* slab of Pca2_1 Hf0.5Zr0.5O2(111) in contact on both sides with the (111) surface of short-circuited platinum electrodes, 6 cation planes thick, ordered alloy, fcc Pt strained to fit the film, abrupt single-domain model, polarization counted from cubic fluorite, polarized from bottom to top, with one O vacancy just above cation plane 1 from the bottom (by its place in the cubic fluorite), on a site that is threefold in the bulk, one per 45 Å², neutral cell: RPBE on r2SCAN+rVV10 geometries (remark: not checked against measurements; an electrode reconstructed; the vacancy moved to another sort of site, and these values are for that one; includes a slide or shear of the stack) formation energy of a vacancy with respect to O2 at 0 K, without correction 2.00 eV
* slab of Pca2_1 Hf0.5Zr0.5O2(111) in contact on both sides with the (111) surface of short-circuited iridium electrodes, 6 cation planes thick, ordered alloy, fcc Ir strained to fit the film, abrupt single-domain model, polarization counted from cubic fluorite, polarized from bottom to top, with one O vacancy just above cation plane 4 from the bottom (by its place in the cubic fluorite), on a site that is threefold in the bulk, one per 45 Å², neutral cell: PBEsol on r2SCAN+rVV10 geometries (remark: not checked against measurements; includes a local reversal of the film's polarization; the defect may be spread over several sites; includes a change in the film far from the defect; includes a slide or shear of the stack) formation energy of a vacancy with respect to O2 at 0 K, without correction 3.74 eV
* short-circuited IrAl(110)/wurtzite AlN(0001)/IrAl(110) capacitor, 8 cation planes thick, CsCl-type IrAl strained to fit the film, abrupt single-domain model, polarized from bottom to top, with one N vacancy in the outermost layer at the bottom interface, one per 83 Å², neutral cell: LDA on r2SCAN+rVV10 geometries (remark: not checked against measurements; the electrode is strained by up to 5.8%; an electrode reconstructed) formation energy of a vacancy with respect to N2 at 0 K, without correction 2.32 eV
* short-circuited WSi2(110)/wurtzite AlN(0001)/WSi2(110) capacitor, 8 cation planes thick, tetragonal WSi2 strained to fit the film, abrupt single-domain model, polarized from bottom to top, with one N vacancy in the outermost layer at the bottom interface, one per 75 Å², neutral cell: LDA on r2SCAN+rVV10 geometries (remark: not checked against measurements; an electrode reconstructed) formation energy of a vacancy with respect to N2 at 0 K, without correction 3.41 eV
* a shorted capacitor of wurtzite AlN (0001) between Ni-ended NiSi2(001) electrodes, 8 cation planes thick, fluorite-type NiSi2 strained to fit the film, abrupt single-domain model, polarized from bottom to top, with one N vacancy in the outermost layer at the bottom interface, one per 75 Å², neutral cell: RPBE on r2SCAN+rVV10 geometries (remark: not checked against measurements; an electrode reconstructed) formation energy of a vacancy with respect to N2 at 0 K, without correction 2.28 eV